We ran PBEsol on La$_{2}$CuO$_{4}$ (space group Cmce) (remark: doubtful: it includes the strain energy of another functional's geometry) and found that its formation energy per atom is -2.65 eV per atom.

When HfZrO$_{4}$ (space group R-3m) is calculated with HSE06, the theoretical energy band gap is 5.11 eV.

We ran PBE on Ge$_{15}$C (space group Amm2) and found that its density of states within about 0.4 eV of the Fermi energy is 0.084 states/eV per atom.

When B1 LaAs (+1.5% uniaxial strain along [110], other dimensions held) is calculated with optB88-vdW, the lowest Γ-point phonon frequency excluding acoustic modes (imaginary reported as negative) is 120.5 1/cm.

We ran r2SCAN on zinc-blende GaN (remark: doubtful: it includes the strain energy of another functional's geometry) and found that its energy relative to wurtzite is 7.14 meV atom⁻¹.

We ran PBEsol on Cd2SeTe (space group P-4m2) and found that its compression modulus is 47 GPa.

When CaIn$_{2}$ZrO$_{6}$ (space group R32) (on the lattice of PbIn2ZrO6) is calculated with r2SCAN, the reciprocal of the direction-averaged inverse hole effective mass is 1.598 m_0.

We ran PET-OMAD-S (machine-learned potential) on Ag$_{2}$IBr (space group P4/mmm) and found that its cell volume per atom is 24.9 Å3/atom.